| crystal | symmetry | case | theory | result |
|---|---|---|---|---|
| TiTaMo | I4mm | - | DFT (r2SCAN) | net magnetization 0.00 Bohr magnetons per atom |
| thiospinel magnesium thiochromite | - | - | DFT (r2SCAN) | volume 18.8 Å3/atom |
| Al2Cs2Sb2O7 | P-3m1 | - | diffusion Monte Carlo on cohesion (with LDA's fixed nodes) | E_coh (DMC) 4.90 eV/atom |
| clinopyroxene NaGe2VO6 | - | - | r2SCAN+U | largest atomic magnetic moment 1.52 μB; magnetization 0.00 T; ferromagnetic stabilization energy relative to the lowest competing magnetic order -3 meV per magnetic atom |
| Hg2ZnTeS2 | Cmc21 | (310) surface | r2SCAN+rVV10 | E_surf 0.37 J/m² |
| OsRu | P-6m2 | (10-10) surface | DFT (r2SCAN) | E_surf 3.45 J/m² |
| HgCd2Te3 | Cc | - | hybrid DFT (HSE06) | volume 35.3 Å3/atom |
| BeCaO2 | P3_121 | - | hybrid DFT (HSE06) | theoretical Eg^dir 7.07 eV |